| Formula | Symmetry | System | Theory | Remark | ⁶⁹Ga quadrupole coupling constant [MHz] | Electric field gradient asymmetry parameter | Spin density integrated over the atom's Voronoi cell [electrons] | Ns↑ − Ns↓ in the atom's PAW sphere [electrons] | p-projected spin magnetization within the atom's PAW sphere [electrons] |
|---|---|---|---|---|---|---|---|---|---|
| wurtzite GaN | P63mc | K on Ga's site, charge +1, spin 3/2, about Cs symmetry, nucleus: Ga with 4 N at 1.95 Å, 2.79 Å from the atom with the most spin | HSE06 | a state with opposed spins is lower; the ground state is unsure | -1.13 | 0.07 | -0.003 | -0.001 | -0.004 |